Task: estimate the r²SCAN result for the (001) surface of TiGaSb [P4/nmm].
Answer: work function 4.28 eV

Q: What does r2SCAN+rVV10 give for the V2Mn3As3 (10-10) surface [P63/mcm]?
A: The work function is 3.99 eV.

Task: estimate the r2SCAN+rVV10 result for the (110) surface of RhBi4 [Fddd].
Answer: work function 3.82 eV

Q: What does r²SCAN give for the Ti2Ni3Sb3 (100) surface [Imm2] (no spin)?
A: The work function is 4.40 eV.

Task: estimate the r2SCAN+rVV10 result for the In2Ta3S6 (0001) surface [P-62m].
Answer: work function 4.08 eV

Q: What does r²SCAN give for the YTh2 (11-22) surface [P6/mmm]?
A: The work function is 3.22 eV.

Task: estimate the r²SCAN result for the (021) surface of TaWMoAl [Pmmm].
Answer: work function 4.48 eV

Task: estimate the r²SCAN result for the CrB-type TaB (130) surface.
Answer: work function 4.67 eV
When TaB (Cmcm) is measured, the work function is 2.9 eV.

Q: What does r²SCAN give for the Pd2CuB (111) surface [Cmcm]?
A: The work function is 4.60 eV.

Task: estimate the r²SCAN result for the Mg4TiPd5 (151) surface [Cmmm].
Answer: work function 4.16 eV

Q: What does r²SCAN give for the Zr2Si3 (110) surface [Pmma]?
A: The work function is 4.11 eV.

Task: estimate the r2SCAN+rVV10 result for the (0001) surface of Ta4SeS7 [P-3m1].
Answer: work function 6.00 eV

Task: estimate the r²SCAN result for the (110) surface of MgTiPd2 [Fm-3m].
Answer: work function 4.13 eV

Task: estimate the r²SCAN result for the (021) surface of Fe3Ni [Cmmm].
Answer: work function 4.37 eV

Q: What does r²SCAN give for the La2Tm3Ru2 (310) surface [P-1]?
A: The work function is 3.00 eV.

Q: What does r²SCAN give for the CaCu4Zn5In2 (201) surface [P4/mbm]?
A: The work function is 3.67 eV.